Computed values

At the HSE06+D3(BJ)//r2SCAN+rVV10 level, a 2-atom Ir cluster on CH3-terminated Si(111), with one CH3 per top-layer Si atom (lowest form found, unreacted with the surface) (remark: the same calculation in r2SCAN+rVV10 missed its lab check; may include a change of the surface itself; an atom lies within the surface; includes the cost of raising sunken adatoms to the surface; rests on an intact structure that is metastable against reacting with the surface) shows a cluster binding energy per atom vs. separated adatoms on the surface (positive = bound) of -1.30 eV and an energy required to detach a single atom from the cluster onto the bare surface as an isolated adatom of -2.61 eV.
According to RPBE, Cu_3 cluster on the clean Ti-terminated TiN(111) surface (lowest form found, unreacted with the surface) (remark: the same calculation in r2SCAN+rVV10 missed its lab check; the slab's magnetism may be an artefact) has a cluster binding energy per atom vs. separated adatoms on the surface (positive = bound) of 0.13 eV, a per-atom energy with the bulk metal as zero of -0.18 eV and an energy released per atom on forming the adsorbed cluster from free gas-phase atoms (positive if exothermic) of 3.22 eV.
According to PBEsol, the Mo_6 cluster on α-cristobalite SiO2(101) (4.9 Si-H/nm²) (lowest form found, unreacted with the surface) (remark: the same calculation in r2SCAN+rVV10 missed its lab check; rests on an intact structure that is metastable against reacting with the surface) has a cluster binding energy per atom vs. separated adatoms on the surface (positive = bound) of 3.87 eV, an energy required to detach a single atom from the cluster onto the bare surface as an isolated adatom of 4.34 eV, a per-atom energy with the bulk metal as zero of 3.13 eV, an energy released per atom on forming the adsorbed cluster from free gas-phase atoms (positive if exothermic) of 3.99 eV and an energy required to break up into separate 4- and 2-atom clusters on the surface of 4.93 eV.
At the PBEsol level, a 4-atom Co cluster on the bare MgO(100) surface (lowest form found, unreacted with the surface) (remark: the same calculation in r2SCAN+rVV10 missed its lab check) shows a cluster binding energy per atom vs. separated adatoms on the surface (positive = bound) of 1.81 eV, an energy required to detach a single atom from the cluster onto the bare surface as an isolated adatom of 2.64 eV, a per-atom energy with the bulk metal as zero of 2.46 eV, an energy released per atom on forming the adsorbed cluster from free gas-phase atoms (positive if exothermic) of 3.36 eV and an energy required to break up into separate 2- and 2-atom clusters on the surface of 2.76 eV.
At the PBEsol level, a 6-atom Pt cluster on Cu(111) (lowest form found, unreacted with the surface) (remark: the same calculation in r2SCAN+rVV10 missed its lab check; a larger cell may hold a lower, longer shape) shows a cluster binding energy per atom vs. separated adatoms on the surface (positive = bound) of 0.79 eV, an energy required to detach a single atom from the cluster onto the bare surface as an isolated adatom of 1.50 eV, a per-atom energy with the bulk metal as zero of 0.70 eV, an energy required to break up into separate 4- and 2-atom clusters on the surface of 2.09 eV and an energy required to break up into separate 3- and 3-atom clusters on the surface of 1.81 eV.
According to r2SCAN+rVV10, 5-atom Mo nanocluster on adsorbate-free beta-Mo2N(001) (lowest form found, unreacted with the surface) (remark: this method missed its lab check; the slab's magnetism may be an artefact) has a cluster binding energy per atom vs. separated adatoms on the surface (positive = bound) of 0.94 eV, an energy required to detach a single atom from the cluster onto the bare surface as an isolated adatom of 1.03 eV, a per-atom energy with the bulk metal as zero of 1.45 eV and an energy released per atom on forming the adsorbed cluster from free gas-phase atoms (positive if exothermic) of 4.54 eV.
According to r2SCAN+rVV10, Co cluster with 2 atoms on Pt(111) (lowest form found, unreacted with the surface) (remark: this method missed its lab check; includes a change of the slab's own moment; the program warned about an electronic state) has a cluster binding energy per atom vs. separated adatoms on the surface (positive = bound) of 0.00 eV, an energy required to detach a single atom from the cluster onto the bare surface as an isolated adatom of 0.01 eV and an energy released per atom on forming the adsorbed cluster from free gas-phase atoms (positive if exothermic) of 4.16 eV.
According to HSE06+D3(BJ)//r2SCAN+rVV10, a supported W_2 cluster on surface-fluorinated α-Al2O3(0001) carrying 15.3 bridge-bonded F atoms/nm² (lowest form found, unreacted with the surface) (remark: the same calculation in r2SCAN+rVV10 missed its lab check; the flat form isn't level) has a cluster binding energy per atom vs. separated adatoms on the surface (positive = bound) of 1.68 eV, an energy required to detach a single atom from the cluster onto the bare surface as an isolated adatom of 3.35 eV and an energy released per atom on forming the adsorbed cluster from free gas-phase atoms (positive if exothermic) of 2.01 eV.
At the rev-vdW-DF2 level, a 2-atom Re cluster on monolayer WSe2 (lowest form found, unreacted with the surface) (remark: the same calculation in r2SCAN+rVV10 missed its lab check; rests on an intact structure that is metastable against reacting with the surface) shows a cluster binding energy per atom vs. separated adatoms on the surface (positive = bound) of 2.05 eV, an energy required to detach a single atom from the cluster onto the bare surface as an isolated adatom of 4.11 eV, a per-atom energy with the bulk metal as zero of 5.09 eV and an energy released per atom on forming the adsorbed cluster from free gas-phase atoms (positive if exothermic) of 2.99 eV.
According to r2SCAN+rVV10, a 4-atom Ru cluster on the bare RuO2(110) surface (lowest form found, unreacted with the surface) (remark: this method missed its lab check; the slab's magnetism may be an artefact) has a cluster binding energy per atom vs. separated adatoms on the surface (positive = bound) of 1.38 eV, a per-atom energy with the bulk metal as zero of 1.71 eV and an energy released per atom on forming the adsorbed cluster from free gas-phase atoms (positive if exothermic) of 4.97 eV.
At the rev-vdW-DF2 level, Al_6 on bare Ge(100)-p(2×2) with tilted (buckled) dimers (lowest form found, unreacted with the surface) (remark: the same calculation in r2SCAN+rVV10 missed its lab check; may include a change of the surface itself; a larger cell may hold a lower, longer shape; the flat form isn't level) shows a cluster binding energy per atom vs. separated adatoms on the surface (positive = bound) of 0.50 eV, a per-atom energy with the bulk metal as zero of 0.22 eV, an energy released per atom on forming the adsorbed cluster from free gas-phase atoms (positive if exothermic) of 3.13 eV, an energy required to break up into separate 4- and 2-atom clusters on the surface of -0.21 eV and an energy required to break up into separate 3- and 3-atom clusters on the surface of -0.24 eV.
At the r2SCAN+rVV10 level, a cluster of 2 Mo atoms on a single layer of 1T-PtSe2 (lowest form found, unreacted with the surface) (remark: this method missed its lab check; rests on an intact structure that is metastable against reacting with the surface) shows a cluster binding energy per atom vs. separated adatoms on the surface (positive = bound) of 0.72 eV, an energy required to detach a single atom from the cluster onto the bare surface as an isolated adatom of 1.44 eV, a per-atom energy with the bulk metal as zero of 3.64 eV and an energy released per atom on forming the adsorbed cluster from free gas-phase atoms (positive if exothermic) of 2.35 eV.
According to RPBE, In cluster with 4 atoms on Ru(0001) (lowest form found, unreacted with the surface) (remark: the same calculation in r2SCAN+rVV10 missed its lab check; a larger cell may hold a lower, longer shape) has a cluster binding energy per atom vs. separated adatoms on the surface (positive = bound) of 0.04 eV, an energy required to detach a single atom from the cluster onto the bare surface as an isolated adatom of 0.01 eV, an energy released per atom on forming the adsorbed cluster from free gas-phase atoms (positive if exothermic) of 2.73 eV and an energy required to break up into separate 2- and 2-atom clusters on the surface of 0.11 eV.
According to rev-vdW-DF2, a 2-atom Mo cluster on monolayer WS2 (lowest form found, unreacted with the surface) (remark: the same calculation in r2SCAN+rVV10 missed its lab check) has a cluster binding energy per atom vs. separated adatoms on the surface (positive = bound) of 1.84 eV, an energy required to detach a single atom from the cluster onto the bare surface as an isolated adatom of 3.69 eV, a per-atom energy with the bulk metal as zero of 3.91 eV and an energy released per atom on forming the adsorbed cluster from free gas-phase atoms (positive if exothermic) of 2.85 eV.
At the rev-vdW-DF2 level, Mo6 cluster adsorbed on monolayer MoSe2 (lowest form found, unreacted with the surface) (remark: the same calculation in r2SCAN+rVV10 missed its lab check; rests on an intact structure that is metastable against reacting with the surface) shows a cluster binding energy per atom vs. separated adatoms on the surface (positive = bound) of 3.03 eV, an energy required to detach a single atom from the cluster onto the bare surface as an isolated adatom of 4.21 eV, a per-atom energy with the bulk metal as zero of 2.60 eV, an energy released per atom on forming the adsorbed cluster from free gas-phase atoms (positive if exothermic) of 4.16 eV, an energy required to break up into separate 4- and 2-atom clusters on the surface of 4.51 eV and an energy required to break up into separate 3- and 3-atom clusters on the surface of 5.46 eV.
At the PBEsol level, a 2-atom Ta cluster on Ti(0001) (lowest form found, unreacted with the surface) (remark: the same calculation in r2SCAN+rVV10 missed its lab check; includes a change of the slab's own moment; the program warned about an electronic state; the slab's magnetism may be an artefact) shows a cluster binding energy per atom vs. separated adatoms on the surface (positive = bound) of 0.62 eV, an energy required to detach a single atom from the cluster onto the bare surface as an isolated adatom of 1.23 eV, a per-atom energy with the bulk metal as zero of 1.45 eV and an energy released per atom on forming the adsorbed cluster from free gas-phase atoms (positive if exothermic) of 7.48 eV.
At the r2SCAN+rVV10 level, Ru cluster with 4 atoms on Ir(111) (lowest form found, unreacted with the surface) (remark: this method missed its lab check) shows a cluster binding energy per atom vs. separated adatoms on the surface (positive = bound) of 0.50 eV, an energy required to detach a single atom from the cluster onto the bare surface as an isolated adatom of 0.74 eV, a per-atom energy with the bulk metal as zero of 1.22 eV, an energy released per atom on forming the adsorbed cluster from free gas-phase atoms (positive if exothermic) of 5.45 eV and an energy required to break up into separate 2- and 2-atom clusters on the surface of 1.37 eV.
According to RPBE, a 4-atom Ir cluster on the bare ZrN(100) surface (lowest form found, unreacted with the surface) (remark: the same calculation in r2SCAN+rVV10 missed its lab check; the program warned about an electronic state) has a cluster binding energy per atom vs. separated adatoms on the surface (positive = bound) of 0.69 eV, an energy required to detach a single atom from the cluster onto the bare surface as an isolated adatom of 1.08 eV, a per-atom energy with the bulk metal as zero of 1.01 eV, an energy released per atom on forming the adsorbed cluster from free gas-phase atoms (positive if exothermic) of 5.52 eV and an energy required to break up into separate 2- and 2-atom clusters on the surface of 1.64 eV.
At the PBEsol level, Sb cluster with 6 atoms on Mo(110) (lowest form found, unreacted with the surface) (remark: the same calculation in r2SCAN+rVV10 missed its lab check) shows a cluster binding energy per atom vs. separated adatoms on the surface (positive = bound) of -0.14 eV, an energy released per atom on forming the adsorbed cluster from free gas-phase atoms (positive if exothermic) of 4.89 eV, an energy required to break up into separate 4- and 2-atom clusters on the surface of 0.09 eV and an energy required to break up into separate 3- and 3-atom clusters on the surface of -0.18 eV.
At the rev-vdW-DF2 level, a 3-atom Co cluster on bare monoclinic HfO2(-111) (lowest form found, unreacted with the surface) (remark: the same calculation in r2SCAN+rVV10 missed its lab check; rests on an intact structure that is metastable against reacting with the surface) shows a cluster binding energy per atom vs. separated adatoms on the surface (positive = bound) of 1.32 eV and an energy required to detach a single atom from the cluster onto the bare surface as an isolated adatom of 2.09 eV.
According to r2SCAN+rVV10, a 5-atom Ru cluster on the bare GaN(10-10) surface (lowest form found, unreacted with the surface) (remark: this method missed its lab check; a larger cell may hold a lower, longer shape) has a cluster binding energy per atom vs. separated adatoms on the surface (positive = bound) of 1.57 eV, an energy required to detach a single atom from the cluster onto the bare surface as an isolated adatom of 2.33 eV, a per-atom energy with the bulk metal as zero of 2.11 eV, an energy released per atom on forming the adsorbed cluster from free gas-phase atoms (positive if exothermic) of 4.56 eV and an energy required to break up into separate 3- and 2-atom clusters on the surface of 2.18 eV.
According to HSE06+D3(BJ)//r2SCAN+rVV10, a 6-atom Ta cluster on monolayer h-BN (lowest form found, unreacted with the surface) (remark: the same calculation in r2SCAN+rVV10 missed its lab check) has a cluster binding energy per atom vs. separated adatoms on the surface (positive = bound) of 4.22 eV, an energy released per atom on forming the adsorbed cluster from free gas-phase atoms (positive if exothermic) of 4.86 eV and an energy required to break up into separate 4- and 2-atom clusters on the surface of 6.54 eV.
According to rev-vdW-DF2, Ni_2/Gr (lowest form found, unreacted with the surface) (remark: the same calculation in r2SCAN+rVV10 missed its lab check) has a cluster binding energy per atom vs. separated adatoms on the surface (positive = bound) of 0.44 eV, an energy required to detach a single atom from the cluster onto the bare surface as an isolated adatom of 0.89 eV and a per-atom energy with the bulk metal as zero of 2.88 eV.
According to HSE06+D3(BJ)//r2SCAN+rVV10, a cluster of 4 Ru atoms on a single layer of 1T-HfS2 (lowest form found, unreacted with the surface) (remark: the same calculation in r2SCAN+rVV10 missed its lab check; rests on an intact structure that is metastable against reacting with the surface; the flat form isn't level) has a cluster binding energy per atom vs. separated adatoms on the surface (positive = bound) of -0.01 eV and an energy released per atom on forming the adsorbed cluster from free gas-phase atoms (positive if exothermic) of 4.24 eV.
According to r2SCAN+rVV10, a 2-atom Ru cluster on β-Si3N4(0001) with 6.0 Si-H and 6.0 NH per nm² (lowest form found, including any reaction with the surface) (remark: this method missed its lab check; it reacts with the surface, and a lower structure may well be missing) has a cluster binding energy per atom vs. separated adatoms on the surface (positive = bound) of 1.11 eV, a per-atom energy with the bulk metal as zero of 3.06 eV and an energy released per atom on forming the adsorbed cluster from free gas-phase atoms (positive if exothermic) of 3.61 eV.
At the PBEsol level, a 6-atom Mo cluster on bare α-MoO3(010) (lowest form found, unreacted with the surface) (remark: the same calculation in r2SCAN+rVV10 missed its lab check; an atom lies within the surface; a larger cell may hold a lower, longer shape; a cluster reacted with the surface in this method; the flat form isn't level) shows a cluster binding energy per atom vs. separated adatoms on the surface (positive = bound) of 0.24 eV, an energy required to detach a single atom from the cluster onto the bare surface as an isolated adatom of -0.26 eV, a per-atom energy with the bulk metal as zero of 1.03 eV, an energy released per atom on forming the adsorbed cluster from free gas-phase atoms (positive if exothermic) of 6.09 eV, an energy required to break up into separate 4- and 2-atom clusters on the surface of -1.18 eV and an energy required to break up into separate 3- and 3-atom clusters on the surface of -1.38 eV.
According to r2SCAN+rVV10, a 3-atom Ru cluster on bare C54-TiSi2(001) (lowest form found, including any reaction with the surface) (remark: this method missed its lab check; may include a change of the surface itself; it reacts with the surface, and a lower structure may well be missing; the thin slab distorts; the surface is metastable, as it has a lower form) has a cluster binding energy per atom vs. separated adatoms on the surface (positive = bound) of -0.56 eV, a per-atom energy with the bulk metal as zero of -0.23 eV and an energy released per atom on forming the adsorbed cluster from free gas-phase atoms (positive if exothermic) of 6.90 eV.
According to r2SCAN+rVV10, a 2-atom Ir cluster on the bare RuAl(110) surface (lowest form found, unreacted with the surface) (remark: this method missed its lab check; the program warned about an electronic state; the slab's magnetism may be an artefact) has a cluster binding energy per atom vs. separated adatoms on the surface (positive = bound) of 0.42 eV, an energy required to detach a single atom from the cluster onto the bare surface as an isolated adatom of 0.84 eV, a per-atom energy with the bulk metal as zero of 1.10 eV and an energy released per atom on forming the adsorbed cluster from free gas-phase atoms (positive if exothermic) of 6.48 eV.
According to r2SCAN+rVV10, Mo cluster with 2 atoms on Ag(111) (lowest form found, unreacted with the surface) (remark: this method missed its lab check) has a cluster binding energy per atom vs. separated adatoms on the surface (positive = bound) of 1.07 eV, an energy required to detach a single atom from the cluster onto the bare surface as an isolated adatom of 2.13 eV, a per-atom energy with the bulk metal as zero of 2.98 eV and an energy released per atom on forming the adsorbed cluster from free gas-phase atoms (positive if exothermic) of 3.01 eV.
According to RPBE, Cu cluster with 5 atoms on Rh(111) (lowest form found, unreacted with the surface) (remark: the same calculation in r2SCAN+rVV10 missed its lab check) has a cluster binding energy per atom vs. separated adatoms on the surface (positive = bound) of 0.29 eV, an energy required to detach a single atom from the cluster onto the bare surface as an isolated adatom of 0.45 eV, a per-atom energy with the bulk metal as zero of 0.17 eV, an energy released per atom on forming the adsorbed cluster from free gas-phase atoms (positive if exothermic) of 2.87 eV and an energy required to break up into separate 3- and 2-atom clusters on the surface of 0.61 eV.
At the PBEsol level, Cu_5 on bare β-Mo2N-type tetragonal W2N(001) (lowest form found, unreacted with the surface) (remark: the same calculation in r2SCAN+rVV10 missed its lab check; a much lower form may have been missed; the surface is metastable, as it has a lower form) shows a cluster binding energy per atom vs. separated adatoms on the surface (positive = bound) of 0.06 eV, an energy required to detach a single atom from the cluster onto the bare surface as an isolated adatom of 0.32 eV, a per-atom energy with the bulk metal as zero of 0.10 eV, an energy released per atom on forming the adsorbed cluster from free gas-phase atoms (positive if exothermic) of 3.98 eV and an energy required to break up into separate 3- and 2-atom clusters on the surface of 1.19 eV.
According to r2SCAN+rVV10, a 6-atom Mn cluster on the bare AlN(10-10) surface (lowest form found, unreacted with the surface) (remark: this method missed its lab check; a larger cell may hold a lower, longer shape) has a cluster binding energy per atom vs. separated adatoms on the surface (positive = bound) of 0.44 eV, an energy required to detach a single atom from the cluster onto the bare surface as an isolated adatom of 0.09 eV, an energy released per atom on forming the adsorbed cluster from free gas-phase atoms (positive if exothermic) of 2.70 eV, an energy required to break up into separate 4- and 2-atom clusters on the surface of 0.73 eV and an energy required to break up into separate 3- and 3-atom clusters on the surface of 1.52 eV.